DFT results

interfacial Zn impurity occupying the Al, Ga or In site in the In0.5Al0.5As-on-In0.5Ga0.5As(001) heterostructure, 1.44×10¹⁴/cm² | r2SCAN | segregation energy (from the interior of In0.5Ga0.5As) 0.03 eV | segregation energy (from the interior of In0.5Al0.5As) -0.15 eV | partition energy (inside In0.5Al0.5As less inside In0.5Ga0.5As) 0.18 eV
orthorhombic germanium monosulfide (100) deposited on orthorhombic LiC(011) | r2SCAN+rVV10 | work of separation 0.36 J/m² | shortest distance across 2.18 Å | interface dipole 1.01 eV